First-principles data

[PBEsol on HSE06 geometries] monoclinic HfO2 (P21/c), Ba on Hf's site next to S on O's site, charge +1, spin 1/2, on the O site with 3 Hf at a mean 2.08 Å, about C1 symmetry, nucleus: O with 1 S at 1.66 Å, 2 Hf at 2.19 to 2.27 Å and 1 Ba at 2.59 Å, 1.66 Å from the atom with the most spin (remark: this charge is never the stable one): isotropic part of the ¹⁷O hyperfine tensor = -19.3 MHz, anisotropic part b of the ¹⁷O hyperfine interaction (A∥ = a_iso + 2b) = -19.0 MHz, ¹⁷O quadrupolar coupling constant CQ = -7.02 MHz, Voronoi spin population of the atom = 0.117 electrons
[r2SCAN on HSE06 geometries] m-zirconium dioxide, germanium–germanium complex (Ge(Zr)–Ge(Zr)), charge +1, spin 1/2, about Ci symmetry, nucleus: O with 3 Zr at 2.09 to 2.19 Å, 2.5 Å from the atom with the most spin, mean of 2 alike (remark: in a test radical the isotropic part was over 25% off the all-electron value): isotropic part of the ¹⁷O hyperfine tensor = -6.44 MHz, anisotropic part b of the ¹⁷O hyperfine interaction (A∥ = a_iso + 2b) = -3.41 MHz